Computed values

HSE06 on r²SCAN geometries run on InGaZnO4 in a low-density amorphous state at 4.75 g/cm³, O atom (bonded to 2 In and 1 Ga; 3.63 Å from the defect) at an O vacancy (charge 0; the missing O was bonded to 3 In; nearest metals In at 1.9 Å, In at 2.0 Å, In at 3.0 Å, Zn at 3.3 Å and In at 3.6 Å) (remark: such values missed their lab check; a learned potential made the glass; the sign means little, as η is near 1) finished: ¹⁷O NMR quadrupolar coupling parameter C_Q = 3.93 MHz
optB88-vdW//r²SCAN+rVV10 run on amorphous Al2O3 film surface with an areal OH density of 7.2/nm², reaction Mo(CO)6 → Mo(CO)5* + CO at a full inhibitor layer of (dimethylamino)dimethyl(octyl)silane (bound by SiMe2(nOct)(NMe2) + H* → SiC10H23* + C2H7N; 2.7 per nm²), supercell area of 1.11 nm² (remark: not checked against measurements; from a constrained structure, not a true saddle; one patch of a glass that a learned potential made; the slab has a lower form) finished: ΔE‡ relative to the separated reactants = 5.58 eV, activation energy E_a referenced to the adsorbed state = 6.63 eV
r²SCAN+rVV10 run on a single Cu adatom on Cu(110) under 1.5% of biaxial tension (remark: this method missed its lab check on metal adatoms) finished: E_ads (vs. isolated atom, negative = bound) = -3.760 eV
rev-vdW-DF2 run on a 3-atom Mn cluster on bare GaN(10-10), lowest form found, unreacted with the surface (remark: the same calculation in r2SCAN+rVV10 missed its lab check) finished: −E_form per atom of the adsorbed cluster, relative to isolated adatoms (positive = stable) = 0.18 eV, dissociation energy for loss of one atom as an isolated adatom = 0.15 eV, cluster binding energy per atom with respect to atoms in vacuum (> 0 if bound) = 2.51 eV
LAK on r²SCAN geometries run on In-Ga-Zn oxide (amorphous, 1:1:4 metal atomic ratio), O atom (bonded to 1 Ga and 2 Zn; to 1 In, 1 Ga and 2 Zn without the defect; 2.67 Å from the defect) at an O vacancy (charge +2; the missing O was bonded to 1 In, 1 Ga and 1 Zn; nearest metals In at 2.2 Å, Zn at 2.3 Å, Ga at 2.8 Å, Zn at 3.1 Å and Zn at 3.4 Å) (remark: such values missed their lab check; a learned potential made the glass) finished: ¹⁷O NMR quadrupolar coupling parameter C_Q = 4.11 MHz
harmonic transition-state theory on optB88-vdW//rev-vdW-DF2 run on the reaction RuO3* → RuO2* + O* on Ru(0001) precovered with 9.8 O per nm², 1.02 nm² cell (remark: the same calculation in rev-vdW-DF2 missed its lab check on clean surfaces' barriers; any barrier to entering the layer is left out) finished: log₁₀ of the reaction probability per gas-surface collision at 300 °C, without blocking by the layer = 0.0
unimolecular rate theory on ωB97M(2)//PBE0-D3(BJ) run on gaseous Mo(CO)6, 10 Pa in 100 Pa of N2 (remark: the same calculation in ωB97M-V missed its lab check on main-group rates) finished: log10(k_max / s⁻¹) for total one-step unimolecular decomposition at 100 °C, with k_max an upper bound = -4.6, log10(k_max / s⁻¹) for total one-step unimolecular decomposition at 200 °C, with k_max an upper bound = 0.3, log10(k_max / s⁻¹) for total one-step unimolecular decomposition at 300 °C, with k_max an upper bound = 3.5, log10(k_max / s⁻¹) for total one-step unimolecular decomposition at 400 °C, with k_max an upper bound = 5.2, lower-limit temperature for total one-step unimolecular decomposition at 0.01 s⁻¹ = 145 °C
RPBE + a Boltzmann size-effect model run on CaAg2Ge2 (space group I4/mmm), averaged over orientations, single crystal with fully diffuse surfaces (remark: not checked against measurements; its bulk resistivity comes from a calculation that missed its lab check) finished: 295 K resistivity of a square nanowire, 5 nm × 5 nm cross-section = 48.8 μΩ-cm, 295 K resistivity of a square nanowire, 10 nm × 10 nm cross-section = 31.6 μΩ-cm, 295 K resistivity of a square nanowire, 20 nm × 20 nm cross-section = 22.9 μΩ-cm, 295 K resistivity of a square nanowire, 50 nm × 50 nm cross-section = 17.8 μΩ-cm
r²SCAN ΔSCF on r²SCAN+rVV10 geometries run on bare, unpassivated (100) TiN, Cl atom (bonded to Si, and to Ti of the surface; Cl-Si 2.47 Å, Cl-surface Ti 2.43 Å; one of 3 alike) of intact adsorbed Si2Cl6, adsorbed at a surface density of 0.86 × 10¹⁴ per cm² (remark: not checked against measurements; partly dissociated, with a bond stretched by over 18%) finished: Cl 2p3/2 binding energy shift relative to Cl bonded to Si in gas-phase Si2Cl6 (work function of the adsorbate-free surface added) = -5.27 eV, initial-state term of ΔE_B(Cl 2p3/2) relative to Cl attached to Si in Si2Cl6 gas, after adding the work function Φ of the adsorbate-free surface = -2.65 eV, screening term in ΔE_B(Cl 2p3/2) relative to Si-bound Cl in Si2Cl6(g), with the adsorbate-free work function φ added to the Fermi-referenced E_B = -2.62 eV
HSE06-D3(BJ)//r²SCAN+rVV10 run on H-covered diamond(111), neutral Sn atom on C's site, 0.88 nm² cell (remark: includes a rearrangement of the surface; its k-points omit Γ, so the gap may be too wide) finished: theoretical gap of the thin slab with its surface states (with Sn in the third atomic layer) = 2.93 eV, highest occupied level of the slab (with Sn in the third atomic layer, relative to vacuum) = -3.61 eV, lowest unoccupied level of the slab (with Sn in the third atomic layer, relative to vacuum) = -0.69 eV, theoretical gap of the thin slab with its surface states (with Sn in the fourth atomic layer) = 2.94 eV, highest occupied level of the slab (with Sn in the fourth atomic layer, relative to vacuum) = -3.68 eV, lowest unoccupied level of the slab (with Sn in the fourth atomic layer, relative to vacuum) = -0.74 eV
r²SCAN-D4//ωB97X-D3(BJ) run on electron-attachment-induced cleavage of vapor-phase CHFI into neutral CFI and the atomic hydrogen anion (remark: not checked against measurements) finished: thermodynamic threshold (T = 0 K) = 2.77 eV
ωB97M-V//ωB97X-D3(BJ) run on gaseous Mo(OMe)3, name: trimethoxomolybdenum finished: Mo 4d weight in the hole orbital created by vertical ionization = 77 %, O 2p weight in the hole orbital created by vertical ionization = 16 %, r_rms of the orbital vacated on vertical ionisation = 1.4 Å
r²SCAN on r²SCAN+rVV10 geometries run on α-cristobalite SiO2(101) with 4.9 Q³ silanols/nm², surface O atom (bonded to H and Si, and to Hf of the adsorbate; 0.1 Å below the adsorbate-free surface's top heavy atom) beside the adsorbed product of the step La-O-H* + HfCl4 → La-O-HfCl3* + HCl (earlier: LaCp3 binds at O-H and loses Cp as CpH, then H2O replaces the grafted group's Cp with OH, releasing CpH (twice)), adsorbed at a surface density of 0.61 × 10¹⁴ per cm² (remark: the product may have lower forms) finished: Bader effective charge of oxygen in the ground state = -1.48 e, net Bader charge of the core-ionized oxygen atom, core-hole charge included = -0.97 e
r²SCAN with a full core hole run on In-Ga-Zn oxide (amorphous, 2:1:2 metal atomic ratio), O atom (neighbours Ga at 1.78 Å (which has 4 O), Ga at 1.91 Å (5 O), In at 2.15 Å (6 O)), pristine, quenched model 4, 1 eV broadening, energies calibrated against the measured ZnO peak (remark: not checked against measurements; a learned potential made the glass) finished: absolute height of the 1st of 3 peaks in the oxygen K-edge absorption spectrum = 1.01 Mb, X-ray absorption cross-section σ at the 2nd of 3 O K-edge peaks = 0.90 Mb, O K-edge NEXAFS cross section at the 3rd of 3 maxima = 0.70 Mb
r²SCAN+rVV10//rev-vdW-DF2 run on CN* on Si-terminated IrSi(011) (axis setting b < a < c), A = 1.57 nm² (remark: not checked against measurements; the surface itself rearranges; at best metastable in rev-vdW-DF2; may be far too high, as forms that rebuild the surface were set aside) finished: average formation energy per adsorbate at a coverage of 13.3 nm⁻², relative to gas-phase CH4, NH3 and H2 = 3.67 eV
r²SCAN on HSE06 geometries run on 3C-SiC (space group F-43m), O on C's site, 3C polytype, charge +1, spin 1/2, about Td symmetry, nucleus: C with 4 Si at 1.88 to 1.89 Å, 3.5 Å from the atom with the most spin, mean of 12 alike (remark: the cell is far too small for this state) finished: atomic spin population (Voronoi partitioning) = 0.002 electrons
LC-ωPBE-D3(BJ)/SMD//B3LYP-D4 run on process H2O + SiH(GeH3)(SiH3)2 → Si(OH)(GeH3)(SiH3)2 + H2 in the aqueous phase, 1 M undissociated species in pure water, implicit solvent only (remark: checked against only a few measurements) finished: Δ_rG(25 °C) = -31.5 kJ mol⁻¹
unimolecular rate theory on PBE0-D3(BJ) run on gaseous WOI4, 10 Pa in 100 Pa of N2 (remark: the same calculation in ωB97M-V missed its lab check on main-group rates) finished: log10(k_max / s⁻¹) for total one-step unimolecular decomposition at 100 °C, with k_max an upper bound = -1.5, log10(k_max / s⁻¹) for total one-step unimolecular decomposition at 200 °C, with k_max an upper bound = 1.4, log10(k_max / s⁻¹) for total one-step unimolecular decomposition at 300 °C, with k_max an upper bound = 3.0, log10(k_max / s⁻¹) for total one-step unimolecular decomposition at 400 °C, with k_max an upper bound = 4.1, lower-limit temperature for total one-step unimolecular decomposition at 0.01 s⁻¹ = 85 °C
r²SCAN+rVV10 run on tungstenite (WS2) (space group P63/mmc), lithium in an interstitial position (Li_{i}) finished: QTAIM charge of the Li atom with the defect in the +1 charge state = 0.89 e
r²SCAN-D4//ωB97X-D3(BJ) run on gas-phase dissociative ionization e⁻ + MgCp(NCO) → MgCp⁺ + NCO + 2 e⁻ (remark: not checked against measurements) finished: thermodynamic threshold (T = 0 K) = 11.32 eV
optB88-vdW//rev-vdW-DF2 run on CNH2* → CNH* + H* on the Si-terminated tetragonal MoSi2(112) surface (remark: the same calculation in rev-vdW-DF2 missed its lab check) finished: activation barrier relative to the adsorbed reactant = 1.23 eV
ωB97M-V//ωB97X-D3(BJ) run on gas-phase dissociative electron attachment e⁻ + ZnMe(tBu) → ZnMe⁻ + tBu (remark: not checked against measurements) finished: thermodynamic threshold (T = 0 K) = 1.74 eV
PBE0-D3(BJ) run on gas-phase reaction ZrEtCl3 → ZrHCl3 + C2H4 (remark: not checked against measurements; the saddle lies below the separated products) finished: ΔH‡_298K for a single step = 124.2 kJ mol⁻¹, ΔS‡ (298 K, 1 bar), one step = -20 J/(mol K)
r²SCAN run on In-Ga-Zn oxide (amorphous, 1:2:1 metal atomic ratio), O atom (bonded to 1 In and 2 Ga; 3.63 Å from the defect) at interstitial H (charge +1; as a hydroxyl; nearest metals Ga at 2.3 Å, Zn at 2.4 Å, Ga at 2.5 Å, Zn at 2.7 Å and Ga at 2.9 Å) (remark: not checked against measurements; a learned potential made the glass; without the cell's charged background, about 0.2 eV higher per unit of positive charge; with the core hole its sign may differ) finished: O 1s binding energy shift in the initial-state approximation, relative to the O mean in the pristine film = -0.26 eV, O 1s binding energy shift in the initial-state approximation, relative to the same atom without the defect = 0.09 eV
BEEF-vdW on rescaled rev-vdW-DF2 geometries run on Nb substituting for one Si atom at a depth of 0.6 Å in Co/Si-terminated CoSi(100) (remark: the same calculation in rev-vdW-DF2 missed its lab check on pure metals; the clean slab may be magnetic) finished: substitution energy E_sub (Nb on the Si site, elemental solid reference states) = 0.88 eV
r²SCAN+rVV10 run on P42/nmc-phase HfO2 whose cation sites are 6.25% Sc and whose anion sites are 3.12% F, fully relaxed, single Hf30Sc2O62F2 SQS (remark: not checked against measurements) finished: average ion-clamped dielectric constant ε_∞ = 4.68
harmonic transition-state theory on RPBE//rev-vdW-DF2 run on elementary step Al(CH3)2* + TiBr4* → Al(CH3)2Br* + TiBr3* on the Al-terminated (110) surface of γ-TiAl (remark: may include the slab's own magnetism; a lower minimum lies just before the saddle) finished: log10 of the forward rate constant in site⁻¹ s⁻¹ at 200 °C and unit coverages = 10.7, log10 of the forward rate constant in site⁻¹ s⁻¹ at 300 °C and unit coverages = 10.9, log10 of the forward rate constant in site⁻¹ s⁻¹ at 400 °C and unit coverages = 11.1
r²SCAN+rVV10 run on rearranged, otherwise clean β-Ga2O3(010) slab with HF adsorbed at an areal density of 2.9 nm⁻², cell area 1.37 nm² (remark: a rebuilt layer, which a real surface needn't reach; from a provisional projection) finished: mean H-O ICOHP for added H bonded to 1 O = -8.99 eV, mean ICOBI per H–O bond, added H with 1 O neighbours = 0.75
r²SCAN+rVV10//rev-vdW-DF2 run on surface reaction SiF2I2(ads) → SiF2I(ads) + I(ads) on C49-TiSi2(021) with Si termination (lattice parameters a < c < b) (remark: not checked against measurements; a pose with a barely broken bond is lower) finished: reaction energy with each species adsorbed separately = -1.58 eV
TASK run on PtIn2 (space group Fm-3m) (remark: not checked against measurements) finished: S_F, summed over both spins = 32.0 Å⁻², mean Fermi velocity v_F = 13.2 ×10⁵ m/s, g(E_F), electronic density of states per atom at the Fermi level = 0.342 states/(eV atom)
r²SCAN-D4/SMD//B3LYP-D4 run on aqueous cleavage of the Si-H bond of Si(OSiH3)(SiH3)(OH)-H (a cluster model of silicon with oxygen) by water, 3 additional explicit water molecules, pure water, associative mechanism (remark: this method missed its lab check) finished: largest free energy barrier at 25 °C measured from the reactants or any preceding minimum = 71.5 kJ mol⁻¹, log10(k_Eyring/s⁻¹) per bond at 25 °C in pure water = 0.3
HSE06 on r²SCAN+rVV10 geometries run on rutile TiO2/SnO2 (001) superlattice, period of 1 + 1 cation planes, relaxed to zero stress (remark: not checked against measurements) finished: ΔE relative to 0.5 TiO2 (rutile) + 0.5 SnO2 (rutile) = 51.0 meV per formula unit